{"compound": "ML InSe atop polar ML α-In2Se3", "system": "1×1 on 1×1 cells, the polar layer strained to fit, the polar layer's dipole away from InSe, which lies on its sixfold side", "method": "HSE06 on r2SCAN+rVV10 geometries", "remark": "not checked against measurements", "computed Eg [eV]": 1.10}
{"compound": "Ruddlesden-Popper phase Sr2TiO4 with 4 Ca substituted for Sr in a cell of 4 formula units", "system": "lowest arrangement found, stress-free, space group P-421m", "method": "HSE06 on r2SCAN+rVV10 geometries", "remark": "not checked against measurements", "computed Eg [eV]": 3.62}
{"compound": "wurtzite AlN with La on 8.33% of the cation sites", "system": "(0001) film at +1% biaxial strain, one quasi-random Al44La4N48 cell", "method": "r²SCAN", "remark": "the same calculation in HSE06 missed its lab check", "computed Eg (counting any defect levels) [eV]": 3.39}
{"compound": "HfO2:(Al,Ta) in the polar Pca2₁ phase, on 6.25% and 6.25% of cation sites respectively", "system": "stress-free, one quasi-random Hf28Al2Ta2O64 cell, lowest unconstrained path found for polarization reversal in 32 formula units", "method": "HSE06 on r2SCAN+rVV10 geometries", "computed Eg (at the transition state) [eV]": 5.56}
{"compound": "antipolar orthorhombic (Pbca) ZrO2 with Y on 6.25% of the cation sites and compensating vacancies on 1.56% of the O sites, with the dopants filling adjacent cation planes in turn, normal to the polar phase's c axis", "system": "stress-free, Zr30Y2O63 cell", "method": "r2SCAN+rVV10", "remark": "not checked against measurements", "computed Eg (counting any defect levels) [eV]": 3.79}
{"compound": "w-AlN", "system": "(0001) film at +3% biaxial strain", "method": "G0W0@r2SCAN on r2SCAN+rVV10 geometries", "remark": "the same calculation in HSE06 missed its lab check", "computed Eg [eV]": 5.73}
{"compound": "wurtzite AlN with 4.17% Be and 4.17% Si on the cation sublattice", "system": "stress-free, one quasi-random Al44Be2Si2N48 cell", "method": "r²SCAN", "remark": "the same calculation in HSE06 missed its lab check", "computed Eg (counting any defect levels) [eV]": 4.78}
{"compound": "Hf0.5Zr0.5O2 in the polar orthorhombic Pca2_1 structure with Y replacing 6.25% and Sc replacing 6.25% of the cations, charge-balanced by vacancies on 3.12% of the O sites", "system": "stress-free, one quasi-random Hf14Zr14Y2Sc2O62 cell", "method": "HSE06 on r2SCAN+rVV10 geometries", "remark": "not checked against measurements; the polar phase is strongly distorted", "computed Eg (counting any defect levels) [eV]": 5.46}